{"formula": "Ta-Mn-Ir compound TaMnIr2", "sg": "P4/mmm, #123", "case": "Pb_Ta, 1 in every 8 substituted", "xc": "PBEsol", "DOS near EF (about ±0.4 eV) [states/eV per atom]": 0.749, "near-EF spin polarization [%]": -28.63, "net spin magnetic moment per cell [Bohr magnetons]": 16.19, "max. atomic spin moment ms [Bohr magnetons]": 2.380}
{"formula": "Ru4Al3B2", "sg": "P4/mmm", "xc": "r2SCAN+D3(BJ)-ATM", "DOS near EF (about ±0.4 eV) [states/eV per atom]": 0.253}
{"formula": "Co-Pd-Au-In compound CoPdAu2In", "sg": "P3m1, #156", "case": "V_In⁰, 30-atom supercell", "xc": "HSE06", "DOS near EF (about ±0.4 eV) [states/eV per atom]": 0.357, "near-EF spin polarization [%]": -0.19, "net spin magnetic moment per cell [Bohr magnetons]": 0.521, "max. atomic spin moment ms [Bohr magnetons]": 2.268}
{"formula": "Ca-Mg-Sc-In compound CaMgScIn", "sg": "F-43m, #216", "case": "Cd_Mg, 1 in every 8 substituted", "xc": "vdW-DF3-opt2", "DOS near EF (about ±0.4 eV) [states/eV per atom]": 0.694}
{"formula": "LiTiPtGa", "sg": "P4/nmm", "xc": "r2SCAN", "DOS near EF (about ±0.4 eV) [states/eV per atom]": 0.412}
{"formula": "MoTaS3Te", "sg": "Pm, #6", "case": "Cl_S (site 1 of 6), 1 in every 12 substituted", "xc": "r2SCAN", "DOS near EF (about ±0.4 eV) [states/eV per atom]": 0.422}
{"formula": "Ta-V-Mo compound Ta4VMo", "sg": "I4/mmm, #139", "xc": "N12", "DOS near EF (about ±0.4 eV) [states/eV per atom]": 1.254, "E_mix (ref. Ta2Mo and Ta2V, both P4/mmm) [meV per atom]": 2.673}
{"formula": "V-Mo compound V11Mo", "sg": "Immm, #71", "case": "Vac_V⁰ (site 4 of 5), 24-atom supercell", "xc": "AM05", "DOS near EF (about ±0.4 eV) [states/eV per atom]": 1.506}
{"formula": "Mg2Sc2Pt3", "sg": "R-3m", "case": "neutral Pt-on-Sc antisite, 49-atom cell", "xc": "PBEsol", "DOS near EF (about ±0.4 eV) [states/eV per atom]": 0.455}
{"formula": "Zr2TiNbN4", "sg": "P4mm", "case": "neutral Ti vacancy, 32-atom cell", "xc": "HSE06", "DOS near EF (about ±0.4 eV) [states/eV per atom]": 0.301}
{"formula": "Mo-Ru compound Mo3Ru5", "sg": "P-6m2, #187", "case": "Fe_Mo (site 2 of 2), 8.33% Fe doping", "xc": "HSEsol", "DOS near EF (about ±0.4 eV) [states/eV per atom]": 0.688}
{"formula": "palladium zirconium molybdenum selenide PdZrMoSe6", "sg": "Cm, #8", "case": "V_Se⁰ (site 1 of 6), 27-atom supercell", "xc": "rVV10", "DOS near EF (about ±0.4 eV) [states/eV per atom]": 0.344}
{"formula": "Sr-Y-Pb compound SrYPb6", "sg": "Fm-3m, #225", "case": "Sr_Y⁰, 32-atom supercell", "xc": "LDA", "DOS near EF (about ±0.4 eV) [states/eV per atom]": 0.435}
{"formula": "La-Ag-Al compound La12AgAl3", "sg": "P4/mmm, #123", "case": "Ge_Al (site 2 of 2), 1 in every 6 substituted", "xc": "HISS", "DOS near EF (about ±0.4 eV) [states/eV per atom]": 0.966}
{"formula": "zirconium tantalum tungsten carbide Zr2Ta2WC5", "sg": "C2/m, #12", "case": "V_Zr⁰, 30-atom supercell", "xc": "r2SCAN+SOC", "DOS near EF (about ±0.4 eV) [states/eV per atom]": 0.284}
{"formula": "Cu-In-Sn compound CuInSn2", "sg": "P4/mmm, #123", "case": "Ga_In, 25% Ga doping", "xc": "HSE06", "remark": "doubtful: the k-mesh, or the interpolation on it, may be too coarse", "DOS near EF (about ±0.4 eV) [states/eV per atom]": 0.353}